According to RPBE on r2SCAN+rVV10 geometries, an orthorhombic (Pca2_1) Hf$_{0.5}$Zr$_{0.5}$O$_2$(111) ferroelectric capacitor with Ru(0001) electrodes at zero bias (6 cation planes thick, ordered alloy, hcp Ru strained to fit the film, abrupt single-domain model, polarization counted from cubic fluorite, with 1/2 O removed and 1/2 F added for each outermost cation at its top interface) (remark: not checked against measurements) has a difference between the polarities in the two interfaces' mean electron barrier (polarized up minus down) of 0.02 eV and an energy difference between the polarities (polarized up minus down) of -0.06 J/m².
At the r2SCAN+rVV10 level, an orthorhombic (Pca2_1) Hf$_{0.5}$Zr$_{0.5}$O$_2$(001) ferroelectric capacitor with Mo(110) electrodes at zero bias (8 cation planes thick, ordered alloy, bcc Mo strained to fit the film, abrupt single-domain model, polarization counted from cubic fluorite, with Nb in place of all the outermost cations and 1/2 O added for each outermost cation at its top interface) (remark: not checked against measurements) shows a difference between the polarities in the two interfaces' mean electron barrier (polarized up minus down) of -0.11 eV, an energy difference between the polarities (polarized up minus down) of -0.69 J/m² and a voltage on the top electrode that makes both polarities equally stable (to first order) of 0.68 V.